amorphous Si₃N₄ surface with 4.3 NH₂ nm⁻² and 4.3 NH nm⁻², dicarbonyl(methylcyclopentadienyl)(nitrosyl)molybdenum adsorbed, 1.16 nm² cell by r2SCAN+rVV10 (remark: one patch of a glass that a learned potential made; the slab has a lower form) → closest approach of the molecule's Mo to any surface H atom 3.07 Å, net Bader charge of the adsorbed molecule -0.04 e